Computed values

A surface Ru atom (bonded to H and 9 Ru, and to Al of the adsorbate; 0.1 Å above the adsorbate-free surface's top heavy atom) beside intact adsorbed AlHMe2 on adsorbate-free Ru(0001) (coverage 0.99 per nm²) was studied in r²SCAN+rVV10 (remark: at best metastable, as a reacted form is lower), where its bond length Ru-H equals 1.71 Å, its shortest bond length Ru-Ru equals 2.61 Å, its longest bond length Ru-Ru equals 2.86 Å and its bond length Ru-Al (to the adsorbate) equals 2.47 Å.
Within r²SCAN+rVV10, a surface Ru atom (bonded to H, 6 Al and 4 Ru, and to C and B of the adsorbate; 0.1 Å above the adsorbate-free surface's top heavy atom; one of 2 alike) beside intact adsorbed BMe3 on bare RuAl(110) (coverage 1.00 per nm²) is found to have a bond length Ru-H of 1.85 Å, a shortest bond length Ru-Al of 2.58 Å, a longest bond length Ru-Al of 2.66 Å, a shortest bond length Ru-Ru of 2.94 Å, a longest bond length Ru-Ru of 3.07 Å and a bond length Ru-C (to the adsorbate) of 2.40 Å.